| formula | space group | case | method | remark | result | experiment |
|---|---|---|---|---|---|---|
| Bi1 Sb1 Se1 Te2 | C2/m | 2D sheet, 1 layer | HSE06@PBE | - | electron affinity χ 4.13 eV | - |
| C4 Hf1 Si2 Zr1 | Cm | - | PET-MAD-S 1.6 (machine-learned potential) | - | G_Hill 60.15 GPa; VRH-averaged elastic modulus E 162.0 GPa; Γ-point frequency of the computational cell's topmost phonon branch 896.2 cm⁻¹; mixing energy relative to HfSiC2 and ZrSiC2 in the Cm structure -0.715 meV per atom; ν (Hill average) 0.346; vL (polycrystal) 6.462 km/s | - |
| Tl3AsSe3 | R3m | (11-20) surface, 4.9 Å film | DFT-PBEsol | - | IP 4.55 eV | - |
| SiC4 | R3m | B substituting for C (site 8 of 8), 1 in 32 | DFT (LDA) | doubtful: it includes the strain energy of another functional's geometry | substitutional energy 2.18 eV | - |
| N2 O1 Ti2 Zr1 | I4mm | (110) surface, 10.9 Å film | DFT-PBEsol | - | vacuum work function 2.46 eV | - |
| Hf1 O4 Si1 | I41/amd | - | MACE-MPA-0 (machine-learned potential) | - | enthalpy of formation -3.37 eV per atom | formation enthalpy = -2050.6 kJ/mol (hafnon (zircon structure), 298 K, drop solution calorimetry) |
| C5 Hf4 Nb1 | I4/mmm | carbon-site oxygen (next to 5 Hf and 1 Nb), 10% O | SCAN | - | electronic DOS in a window of about ±0.4 eV centered on the Fermi energy 0.206 states/eV per atom | - |
| ZrVS4 | Pc | - | MACE-MPA-0 (machine-learned potential) | - | bulk modulus B0 84 GPa | - |
| Fe1 H2 O5 S1 | C2/c | - | LAK | - | largest on-site spin moment 3.675 μB | - |
| zinc-blende HgSe | F-43m | (110) surface, 8.9 Å film | DFT-HSE06 | - | calculated VBM–CBM gap 1.27 eV | bulk HgSe (F-43m): band gap = 0.0 eV (zero-gap material) |
| WAs2 | C2/m | (100) surface, 4.0 Å film | DFT-PBEsol | - | mean nearest-neighbour distance 2.530 angstrom; film thickness t from the outermost nuclear positions 2.217 angstrom; shortest interatomic distance 2.526 angstrom | - |
| Fe | Fm-3m | (111) surface, 7.9 Å film | DFT-PBE | doubtful: it includes the strain energy of another functional's geometry | surface energy per unit area 2.82 J m⁻² | Fe (δ, Im-3m): mean surface energy = 1.91 J/m² (at melting point, in argon, zero creep) |
| Ba4 Ge1 In2 Mg2 Si3 | Fmm2 | - | revPBE+D3(BJ) | doubtful: it includes the strain energy of another functional's geometry | enthalpy of formation -0.34 eV per atom | - |
| Al2 As5 Ga2 In4 Sb3 | Pm | - | DFT (LDA) | - | mean interatomic distance between arsenic and its 4 nearest neighbouring atoms 2.550 angstrom; mean interatomic distance between antimony and its 4 nearest neighbouring atoms 2.696 angstrom | - |
| C4 Ge4 Si5 Sn3 | P3m1 | neutral carbon monovacancy (site 1 of 4), 48-atom cell | TPSS | - | electronic DOS in a window of about ±0.4 eV centered on the Fermi energy 0.228 states/eV per atom | - |
| Cd3 S3 Se2 Zn2 | Cm | sulfur-site bismuth (next to 1 Cd and 3 Zn), 1 in 9 | DFT-PBE | doubtful: it includes the strain energy of another functional's geometry | substitutional energy 3.28 eV | - |
| VSnS4 | C2/m | sheet, 1 layer | DFT (LDA) | - | net magnetic moment μ 0.12 Bohr magnetons per atom | - |
| Rb2Bi3 | Fmmm | neutral Bi vacancy (6-fold site), 30-atom cell | DFT-PBE | - | mean radial displacement of the defect's first coordination shell (positive outward) 0.687 angstrom; largest atomic shift in the host crystal 1.606 angstrom | - |
| VO2 | Pnma | - | DFT-PBEsol | - | largest on-site spin moment 1.030 μB | - |
| Janus PtSSe | P3m1 | sheet, 1 layer | DFT-PBEsol | doubtful | electron affinity χ 4.85 eV | - |
| Mg4 O5 Zn1 | R-3m | neutral zinc monovacancy, 40-atom cell | DFT-r2SCAN | doubtful: two programs disagree under PBEsol | calculated widest DOS gap near the Fermi level EF 4.503 eV | - |
| As4 Ga3 In1 | Cm | (010) surface, 10.2 Å film | DFT-PBE | - | electron affinity χ 3.94 eV | - |
| HfNbZr2Ti2N6 | Pm | - | DFT-PBEsol | - | length of lattice vector a 4.422 angstrom; length of lattice vector b 4.421 angstrom; c-axis lattice parameter 6.974 angstrom | - |
| As1 Mo1 P1 | Cm | neutral native molybdenum interstitial, 36-atom cell, from the pure elements | MACE-MPA-0 (machine-learned potential) | - | formation enthalpy 1.88 eV | - |
| Ag1 Cd1 | Pm-3m | (110) surface, 14.1 Å film | PW91 | - | calculated VBM–CBM gap 0.00 eV | bulk Ag1 Cd1 (Pm-3m): band gap = 0 eV (metallic, no gap) |
| dhcp Cu | - | (0001) surface, 10.4 Å film | DFT-PBEsol | - | mean nearest-neighbour distance 2.511 angstrom; film thickness t from the outermost nuclear positions 8.197 angstrom; shortest interatomic distance 2.510 angstrom | - |
| 2H-MoSe2 | P63/mmc | neutral Mo interstitial, 24-atom cell | DFT (LDA) | doubtful: the moment doesn't fit the electron count, so bands are partly filled on this k-mesh | total magnetization of the cell 3.668 μB; largest on-site spin moment 2.612 μB | - |
| O3 Pd1 Sr2 | Immm | (001) surface, 12.7 Å film | DFT-PBEsol | - | surface energy per unit area 0.67 J m⁻² | - |
| K1 Pb2 | Fd-3m | neutral native lead interstitial, 24-atom cell | DFT-PBE | - | electronic DOS in a window of about ±0.4 eV centered on the Fermi energy 0.449 states/eV per atom | - |
| F4 Fe1 Mg1 | Cmmm | (100) surface, 6.7 Å film | PET-OMat-S (machine-learned potential) | - | surface energy per unit area 0.54 J m⁻² | - |
| Hf2 S1 Se2 Te1 | P3m1 | selenium-site iodine (site 2 of 2), 5.56% I | r²SCAN+D3(BJ) | - | length of lattice vector a 3.768 angstrom; c-axis lattice parameter 12.68 angstrom; avg. dopant–NN distance (3 neighbors) 2.947 angstrom; change in cell volume per atom 0.686 % | - |
| rock-salt CaO | Fm-3m | - | PBE+D4 | doubtful: it includes the strain energy of another functional's geometry | enthalpy of formation -3.02 eV per atom | formation enthalpy = -635.5 kJ/mol (cubic, 293 K) |